First-principles data

Task: estimate the scalar-relativistic r2SCAN result for an isolated neutral P–Ag atom pair (phosphorus projectile, silver target at rest, energies in the laboratory system, classical scattering by the repulsive branch of the lowest state identified) (remark: not checked against measurements).
Answer: nuclear stopping cross section at 129 eV 165 eV Å², nuclear stopping cross section at 386 eV 311 eV Å², nuclear stopping cross section at 1287 eV 539 eV Å² and nuclear stopping cross section at 3861 eV 780 eV Å²

Task: estimate the scalar-relativistic r2SCAN result for an isolated neutral C–Nb atom pair (carbon projectile, niobium target at rest, energies in the laboratory system, classical scattering by the repulsive branch of the lowest state identified) (remark: not checked against measurements).
Answer: nuclear stopping cross section at 113 eV 55.4 eV Å², nuclear stopping cross section at 339 eV 99.1 eV Å², nuclear stopping cross section at 1129 eV 154 eV Å² and nuclear stopping cross section at 3388 eV 201 eV Å²

Task: estimate the scalar-relativistic r2SCAN result for an isolated neutral Rh–Re atom pair (rhodium projectile, rhenium target at rest, energies in the laboratory system, classical scattering by the repulsive branch of the lowest state identified) (remark: not checked against measurements).
Answer: nuclear stopping cross section at 155 eV 341 eV Å², nuclear stopping cross section at 466 eV 700 eV Å², nuclear stopping cross section at 1553 eV 1400 eV Å² and nuclear stopping cross section at 4658 eV 2390 eV Å²

Task: estimate the scalar-relativistic r2SCAN result for an isolated pair of neutral Na and Zr atoms (lowest electronic state found, classical scattering by the repulsive part of the potential, Zr striking Na at rest, by laboratory energy) (remark: not checked against measurements).
Answer: nuclear stopping cross section at 497 eV 553 eV Å², nuclear stopping cross section at 1490 eV 912 eV Å², nuclear stopping cross section at 4968 eV 1510 eV Å² and nuclear stopping cross section at 14904 eV 2080 eV Å²